First-principles data

cubic lutetium nickel oxide Lu2Ni2O7 [Fd-3m, cubic] | PET-OMAD-S (machine-learned potential) (remark: without LO-TO splitting) | highest optical phonon frequency at Γ 628 cm-1
rhombohedral titanium molybdenum selenide Ti3MoSe6 [R-3, rhombohedral] | SevenNet-l3i5 (machine-learned potential) (remark: without LO-TO splitting) | highest optical phonon frequency at Γ 263 cm-1
L12 Pd3Au | PBEsol (remark: without LO-TO splitting) | highest optical phonon frequency at Γ 211 cm-1
trigonal scandium yttrium aluminum oxide ScYAl2O6 [P-3m1, trigonal] | PBEsol (remark: without LO-TO splitting) | highest optical phonon frequency at Γ 814 cm-1
monoclinic nickel sulfide Ni5S [C2/m, monoclinic] | r²SCAN (remark: without LO-TO splitting) | highest optical phonon frequency at Γ 393 cm-1
tetragonal Ti5Ru3 intermetallic [P4/mmm, tetragonal] | PBEsol (remark: without LO-TO splitting) | highest optical phonon frequency at Γ 341 cm-1
MnPd5Si [P4/mmm] | MACE-MPA-0 (machine-learned potential) (remark: without LO-TO splitting) | highest optical phonon frequency at Γ 338 cm-1
cubic MgPd2Ag intermetallic [Fm-3m, cubic] | EAM (force field) (remark: without LO-TO splitting) | highest optical phonon frequency at Γ 312 cm-1
TaRh [P4/nmm] | PBEsol (remark: without LO-TO splitting) | highest optical phonon frequency at Γ 200 cm-1
monoclinic VNi5 intermetallic [C2/m, monoclinic] | PET-OMat-S (machine-learned potential) (remark: without LO-TO splitting) | highest optical phonon frequency at Γ 275 cm-1
Ba3BiAs4 [Immm] | SevenNet-l3i5 (machine-learned potential) (remark: without LO-TO splitting) | highest optical phonon frequency at Γ 233 cm-1
tetragonal Ti2Fe2Rh2InAl [P-4m2, tetragonal] | PBEsol (remark: without LO-TO splitting) | highest optical phonon frequency at Γ 363 cm-1
orthorhombic TaMo3Ir2Co2 intermetallic [Fmm2, orthorhombic] | PET-OMat-S (machine-learned potential) (remark: without LO-TO splitting) | highest optical phonon frequency at Γ 241 cm-1
orthorhombic LuRu2GeC [Cmcm, orthorhombic] | PET-OMat-S (machine-learned potential) (remark: without LO-TO splitting) | highest optical phonon frequency at Γ 940 cm-1
rhombohedral Al7P2As3Sb2 [R3m, rhombohedral] | PET-OMat-S (machine-learned potential) (remark: without LO-TO splitting) | highest optical phonon frequency at Γ 421 cm-1
trigonal Hf3Se2Te4 [P-3m1, trigonal] | r²SCAN+D3(BJ) (remark: without LO-TO splitting) | highest optical phonon frequency at Γ 209 cm-1
orthorhombic CoPt3Ni2Ta3 intermetallic [Imm2, orthorhombic] | MACE-MPA-0 (machine-learned potential) (remark: without LO-TO splitting) | highest optical phonon frequency at Γ 181 cm-1
tetragonal tungsten arsenide W3As4 [I4/mmm, tetragonal] | PBEsol (remark: without LO-TO splitting) | highest optical phonon frequency at Γ 239 cm-1
Mn2Mg5Ga [Pbam] | PBEsol (remark: without LO-TO splitting) | highest optical phonon frequency at Γ 323 cm-1
COTe [R3m] | rVV10 (remark: without LO-TO splitting) | highest optical phonon frequency at Γ 1877 cm-1
rhombohedral ZnB2GeO6 [R-3, rhombohedral] | MACE-MPA-0 (machine-learned potential) (remark: without LO-TO splitting) | highest optical phonon frequency at Γ 1190 cm-1
orthorhombic FeCuNi5 intermetallic [Imm2, orthorhombic] | EAM (force field) (remark: without LO-TO splitting) | highest optical phonon frequency at Γ 303 cm-1
Cu2HfP2 [P-3m1], -1% biaxial strain in the (0001) plane | r²SCAN (remark: without LO-TO splitting) | highest optical phonon frequency at Γ 363 cm-1
tetragonal TiV3Cr8 intermetallic [P-4m2, tetragonal] | PET-OMat-S (machine-learned potential) (remark: without LO-TO splitting) | highest optical phonon frequency at Γ 454 cm-1